BiLaOSe₂, ultrathin sheet
functional: PBEsol+D3(BJ)
electron affinity: 4.52 eV

LaLu₃O₁₄Zr₄ (R3̄m, No. 166)
functional: SevenNet-l3i5 (machine-learned potential)
shear modulus (Hill average): 82.46 GPa
Young's modulus (Hill average): 211.7 GPa
highest zone-centre vibration of the computed cell: 754.0 cm⁻¹

(100) CuSn₂Zr surface (P4/nmm, No. 129), 4.1 Å thin film
functional: DFT (PBEsol)
surface energy: 1.09 J/m²

Ge₃Si₂Sn (I4̄m2, No. 119), Sn-site Bi, 1 of 5 replaced
functional: DFT (PBEsol)
remark: doubtful: it includes the strain energy of another functional's geometry
substitution energy: 1.01 eV

ZrTa3C4 (Pm-3m), neutral Ta vacancy, 32-atom cell
functional: DFT (PBEsol)
mean outward shift of the defect site's first shell of neighbours: 0.065 Å
largest shift of a host atom: 0.087 Å

Al₂InN₃ (P3m1, No. 156), neutral Al-site vacancy (site 3 of 4), 48-site supercell, all Δμ = 0 relative to the elemental phases
functional: AM05
remark: doubtful: it includes the strain energy of another functional's geometry
formation energy: 8.98 eV

Cl₆LuY (C2, No. 5), ultrathin sheet, 3-layer-thick film
functional: PET-MAD-S 1.6+D3(BJ) (machine-learned potential)
cleavage energy: 0.17 J/m²

Al₄CuRu (I422, No. 97)
functional: DFT (PBEsol)
lowest optical phonon at the zone centre (negative if imaginary): 149.3 cm⁻¹

cubic spinel zinc indate, neutral interstitial F atom, 28-site supercell, all Δμ = 0 relative to the elemental phases
functional: DFT-LDA
remark: doubtful: it includes the strain energy of another functional's geometry
formation energy: -0.09 eV

MoSeTe (P6̄m2, No. 187)
functional: r2SCAN+rVV10
theoretical widest gap near the Fermi level: 0.601 eV
theoretical gap between filled and empty levels: 0.601 eV

VMnAlB2 (Amm2)
functional: DFT (PBEsol)
theoretical band gap: 0.00 eV

Cl₂MgNa₄Te₂ (I4/mmm, No. 139)
functional: DFT (r2SCAN)
electron effective mass: 0.37 electron masses

STeW (R3m, No. 160), ultrathin sheet, 2-layer-thick film
functional: BLYP
remark: doubtful
ionization energy: 5.45 eV

Mo₄Nb₂Ti (Cm, No. 8), neutral Nb antisite on the Ti site, periodic cell with 28 atoms
functional: DFT (r2SCAN)
density of states within about 0.4 eV of the Fermi level: 0.764 states/eV per atom

NiTe₂Zr₆ (P6̄2m, No. 189)
functional: DFT (r2SCAN)
density of states within about 0.4 eV of the Fermi level: 0.634 states/eV per atom

Ni3Ag (Pm-3m)
functional: rSCAN
remark: doubtful: it includes the strain energy of another functional's geometry
energy of mixing from Ni and Ag in the Fm-3m structure: 257.2 meV/atom

cesium dichloroiodate (R3̄m, No. 166), neutral Cl-site vacancy, periodic cell with 32 atoms
functional: PBE+D4
theoretical widest gap near the Fermi level: 1.169 eV
theoretical gap between filled and empty levels: 0.767 eV

skippenite (Bi₂Se₂Te) (R3̄m, No. 166), ultrathin sheet, layer number N = 1
functional: PBE+D3(BJ)
electron affinity: 4.73 eV

Cu₃Se₂ (Cm, No. 8), Cu-site Li (7-fold site), 1 of 18 replaced
functional: DFT (PBEsol)
lattice constant a: 8.716 Å
lattice constant b: 8.894 Å
lattice constant c: 4.371 Å
mean distance from the doped site to its 7 nearest neighbours: 2.548 Å
change in volume per atom: 0.421 %

(001) hafnium(IV) oxide surface (Pbca, No. 61), 5.0 Å thin film
functional: DFT (PBEsol)
ionization energy: 7.35 eV

ordered Ge₀.₅Si₂.₅N₄ (Pm, No. 6), neutral N-site vacancy (site 1 of 8), periodic cell with 28 atoms
functional: DFT (PBE)
largest spin moment on one atom: 0.153 μB

Hf₂Se₆Zr (P3̄m1, No. 164), Se-site I (site 1 of 3), 1 of 24 replaced
functional: PBE+D3(BJ)
lattice constant a: 3.730 Å
lattice constant c: 18.35 Å
mean distance from the doped site to its 3 nearest neighbours: 2.941 Å
change in volume per atom: 0.918 %

AlAsInSb (Pmn2₁, No. 31)
functional: DFT (PBE)
volume: 29.8 Å³ per atom

thallium monoiodide, (110)-oriented film, t ≈ 15 Å, outermost Tl atoms replaced with In
functional: HSE06@PBE
electron affinity: 3.91 eV

(001) platinum surface, 21.8 Å thin film
functional: WC+SOC
density of states within about 0.2 eV of the Fermi level: 1.716 states/eV per atom

β-Si3N4 (P63/m), (0001) surface, 7.3 Å film
functional: HSE06@PBE
theoretical band gap: 3.34 eV
lab value: bulk Si3N4 (amorphous): band gap 5.0 eV (298 K)

(100) CNNb₂ surface (Imm2, No. 44), 6.0 Å thin film
functional: DFT (r2SCAN)
work function: 4.00 eV

Sr4TeS3 (Pm-3m)
functional: DFT (r2SCAN)
electron effective mass: 0.40 electron masses

ordered SnS₀.₂₅Se₁.₇₅ (Pm, No. 6), ultrathin sheet, 2-layer-thick film
functional: PBE+D3
remark: doubtful
ionization energy: 6.03 eV

Ti2CoAl3 (Pmm2), Ga substituting for Al (site 5 of 6), 16.7% Ga
functional: r2SCAN+rVV10
density of states within about 0.4 eV of the Fermi level: 0.577 states/eV per atom
spin polarisation near the Fermi level: -8.26 %
net spin moment of the cell: 3.783 μB
largest spin moment on one atom: 1.552 μB

rutile-type iridium(IV) oxide
functional: DFT (PBE)
lattice constant a: 4.529 Å
lattice constant c: 3.180 Å
density: 11.42 g/cm³
mean distance to the nearest neighbour: 1.975 Å
shortest distance between two atoms: 1.975 Å
lab value: a = 4.49, c = 3.14 Å (rutile), density 11.66 g/cm³ (tetragonal)

hafnium(IV) telluride (P3̄m1, No. 164)
functional: PBE+D3(BJ)
volume: 28.6 Å³ per atom